Calculated properties

Compound  Case  Functional  Remark  Result
single oxygen vacancy near the interface between (100)-oriented orthorhombic Hf0.5Zr0.5O2 and the amorphous SiO2 beneath it  d = 1.9 Å from interface 1 into a-SiO2, local coordination 2 × Si  HSE06 hybrid DFT  one site in one model  net magnetic moment (spin only) in charge state +1 1 μ_B; minimum Si–Si distance across the vacancy (q = +1) 4.10 Å; maximum Hirshfeld spin moment on a single atom (Si), charge state +1 0.67 μ_B
single Cu adatom on bare wurtzite ZnO(10-10)  -  r2SCAN+rVV10  this method missed its lab check on metal adatoms  energy of adsorption from the free atom (negative for stable adsorption) -2.105 eV
clean Mo(110) vs. a-Si3N4 bearing 4.3 NH2/nm² and 4.3 NH/nm²  initial uptake of MoOF4 after the inhibitor acetylacetone (enol) (100 Pa; a layer with a one-molecule gap in each cell wherever it stays), under 10 Pa of precursor  transition-state theory on r2SCAN+rVV10 (no better than guessing on published processes)  this method missed its lab check on sticking probabilities; first steps on ideal surfaces, not a film's selectivity; one patch of a glass that a learned potential made; the slab has a lower form; this approach missed its lab check on selectivity; uptake on Mo(110) may be too high  log10 of the ratio of the uptake rate on Mo(110) to that on Si3N4 at 250 °C 0.0; log10 of the ratio of the uptake rate on Mo(110) to that on Si3N4 at 400 °C 0.0; log10 of the ratio of the uptake rate on Mo(110) to that on Si3N4 at 550 °C 8.0
amorphous In-Ga-Zn oxide (In:Ga:Zn = 4:2:3)  O atom (bonded to 2 In and 1 Ga; 2.85 Å from the defect) at an O vacancy (charge 0; the missing O was bonded to 3 In and 1 Zn; nearest metals In at 1.8 Å, Zn at 1.8 Å, In at 2.5 Å, In at 3.1 Å and Zn at 3.6 Å)  r2SCAN meta-GGA  such values missed their lab check; a learned potential made the glass  ¹⁷O QCC (C_Q) 4.31 MHz; quadrupolar asymmetry 0.18
Cu2O(100) slab with 5.6 bridge-bonded OH per nm² (native Cu oxide model)  reaction butanal → butanal* (bound by its C and its O), surface cell area 1.43 nm²  r2SCAN+rVV10  not checked against measurements  reaction energy from the separated reactants to the adsorbed products -0.97 eV
gaseous SnClBr3  name: tribromochlorotin  ωB97X-D3(BJ)  -  ZPE 0.106 eV; lowest harmonic vibrational frequency 66 1/cm; highest harmonic vibrational frequency 408 1/cm
aqueous cleavage of the Si-Si bond of Si(SiH3)(CH3)(OH)-SiH3 (a cluster model of silicon with carbon) by water  3 additional explicit water molecules, pure water, direct pathway without an adduct  ωB97M-V/C-PCM//B3LYP-D4  this method missed its lab check  overall free-energy barrier ΔG‡ (25 °C, largest climb from the reactants or any earlier minimum) 115.8 kJ/mol; log10 of the pseudo-first-order Eyring rate constant per bond in s⁻¹ at 25 °C in pure water -7.5
ionizing collision of an electron with a free GeCl3I molecule producing GeCl3 + I⁺ + 2e  -  PBE0-D3(BJ)//ωB97X-D3(BJ)  not checked against measurements  reaction threshold energy from thermochemistry at 0 K 12.88 eV